Simulation summary

## a Si vacancy near the interface of SiO2 on 4H-SiC(11-20), 5.3 Å into the 4H-SiC from interface 2, at a site bonded to 4 C
HISS results
remark: one site in one model; one charge is only metastable; the same calculation in HSE06 missed its lab check
Et − Ev (-3/-4), 4H-SiC: 3.82 eV